At the PBE level, yttrium scandate (space group #10) (-0.5% isotropic strain within the (001) plane) shows an average volume per atom of 12.6 Å3/atom. According to MACE-MPA-0+D3(BJ) (machine-learned potential), α-titanium nitride bromide (space group #59) (-4.5% [001] uniaxial strain, lateral dimensions fixed) has a min. optical phonon freq. at Γ (imag. as negative) of 84.32 cm-1. At the LDA level, Ta₃SnS₆ (space group #193) shows a lattice constant a of 5.684 Å, a lattice parameter c of 14.33 Å, a mass per unit volume of 7.073 g/cc and a mean distance to the closest neighbouring atom of 2.477 Å. According to MACE-MPA-0 (machine-learned potential), In₃Al₄P₄As₃ (space group #160) has a bulk modulus B0 of 75 GPa. At the EAM (force field) level, CuZr (space group #221) (+1% isotropic strain within the (111) plane) shows an average volume per atom of 17.0 Å3/atom. According to RPBE, an isolated sheet of TaMoSe₄ (same cell size and shape as TaMoS₄) has an average DOS within approximately ±0.2 eV of the Fermi level of 0.755 states/eV per atom. According to CHGNet 0.3.0 (machine-learned potential), In6MoO12 (space group R-3) has a polycrystalline shear modulus in the Voigt-Reuss-Hill approximation of 38.45 GPa, a Hill Young's modulus EH of 105.2 GPa, an elastic constant C11 of 185.9 GPa, an elastic constant C12 of 115.6 GPa, an elastic constant C13 of 102.0 GPa and an elastic constant C33 of 190.5 GPa. At the PBEsol level, Hg2PF (space group R3m) (at 6 GPa) (remark: doubtful) shows an average electron speed at the Fermi level of 5.179 10⁵ m/s. According to PBE, Hg₂ZnTe₃ (space group #5) (+1% [100] uniaxial strain) has a distance from Te to its farthest first-shell neighbor of 2.773 Å and a strain averaged over the two transverse directions of -0.545 %. According to BLYP+D3(BJ), 15R-silicon carbide (space group #160) (-1% isotropic strain within the (0001) plane) has a CBM effective mass of 0.37 m₀. Measurements on unstrained SiC (15R, R3m) find an electron mass of 1 m_e. According to r²SCAN+D3(BJ), Pb₂CO₂ (space group #119) (same cell size and shape as Sn₂CO₂) has a theoretical bandgap energy of 0.00 eV. At the PBEsol level, niobium phosphide (space group #216) shows a formation energy of -0.02 eV atom⁻¹.